Computed values

Formula & Symmetry & System & Theory & Result \\
\hline
Y3PN5 & I4/mcm & - & r2SCAN & reflectance (450 nm) 16 %; reflectance (550 nm) 14 %; reflectance (633 nm) 10 %; reflectance (650 nm) 9 % \\
copper indium gallium telluride CuInGa4Te8 & P-42m & - & r2SCAN+rVV10 & bulk modulus 38 GPa \\
cesium silver cobalt bromide Cs3AgCo2Br8 & P-3m1 & - & r2SCAN+U+rVV10 & net moment 0.00 μB per atom \\
lithium lead copper fluoride Li2PbCuF8 & Cmmm & - & r2SCAN+U & electrons per atom (filled shells, F 2p) 5.6; band centre from the valence band top (filled shells, F 2p) -2.57 eV \\
scandium indium uranium telluride Sc2In3UTe6 & C2/m & - & r2SCAN+rVV10 & calculated band gap with spin-orbit coupling 0.00 eV \\
NICl & P2_1/c & - & r2SCAN+rVV10 & volume 31.7 Å³ per atom \\
strontium neptunium tantalum oxide SrNpTaO6 & P-31c & - & r2SCAN & sizes of spin moments (with spin-orbit coupling, Np) 1.67 μB; net spin moment (with spin-orbit coupling) 1.85 μB per formula unit \\
nickel platinum silicide Ni2PtSi & Fmmm & - & r2SCAN & energy of formation -0.46 eV per atom \\
ruthenium silicide Ru2Si & I4/mmm & - & r2SCAN & absorption of a small sphere in water (400 to 700 nm) 10 μm²/μm³; absorption of a small sphere in water (700 to 1350 nm) 4.7 μm²/μm³ \\
cerium oxyfluoride & P4/nmm & - & r2SCAN+U & field gradient Vzz (O) 0.24 ×10²¹ V/m²; field gradient's asymmetry (O) 0.18; quadrupole coupling size (O) 0.147 MHz; highest NQR line (O) 0.044 MHz; field gradient Vzz (F) 0.084 ×10²¹ V/m²; field gradient's asymmetry (F) 0.37 \\
intermetallic Ca3LaPt8 & P3m1 & - & r2SCAN & colour CIELAB (L*) 77; colour CIELAB (a*) 1; colour CIELAB (b*) 4; colour CIELAB (C*) 4 \\
Y3Mg2RhIr2Zn & Amm2 & - & r2SCAN & states at the Fermi level 0.48 per eV per atom \\
Fr3RbTe2O8 & P-3m1 & - & HSE06 & calculated least direct gap 4.75 eV; calculated band gap with spin-orbit coupling 4.67 eV; calculated least direct gap with spin-orbit coupling 4.67 eV \\
intermetallic Ca5Pt2Sn & I4/mcm & - & r2SCAN & plasma frequency 2.27 eV; rms Fermi velocity 3.21 ×10⁵ m/s; resistivity times mean free path 33.4 ×10⁻¹⁶ Ω m²; lowest plasma frequency 1.99 eV; highest plasma frequency 2.40 eV; resistivity times mean free path along best axis 31.2 ×10⁻¹⁶ Ω m² \\
copper gold fluoride CuAuF6 & P2_1/c & - & r2SCAN & gap slope with pressure 53.4 meV/GPa; calculated gap slope with log volume -1.38 eV; calculated least direct gap slope with log volume -0.36 eV; log moment slope with log volume -1.07; hydrostatic bulk modulus 25.9 GPa \\
intermetallic MgIr3Ga2 & P4/mmm & 193Ir Mössbauer spectrum & r2SCAN & mean isomer shift against Ir metal -0.94 mm/s \\